Computed values

Y2Sc4Al3InN10 in C2/m was studied in DFT (r2SCAN), where its volume per atom equals 11 Å³/atom.
Within GAM, the (10-10) surface of UAu2 in P6/mmm (12.4 Å film) (remark: not the ground state) is found to have a magnetic moment of 1.2 Bohr magnetons per atom.
Within r2SCAN+SOC, a neutral missing indium atom (VIn) in NbPt$_{6}$In in P4/mmm, no. 123 (32 atoms per supercell) is found to have a N(E) within ~0.4 eV of E$_{F}$ of 0.479 states/eV per atom.
Within DFT (r2SCAN), ZrGe in Cmcm is found to have an a of 3.829 Å, a length of lattice vector b of 10.14 Å, a c-axis length of 3.868 Å, a density ρ of 7.247 g/cm³, a ⟨d$_{NN}$⟩ of 2.684 Å and a closest atom–atom distance of 2.633 Å.